DFT results

monoclinic ScAlTaNbO8 [P2, no. 3] was studied in LDA (remark: doubtful: it includes the strain energy of another functional's geometry), where its mixing energy relative to Sc2TaNbO8 and Al2TaNbO8 in the P2 structure equals 16.88 meV/atom.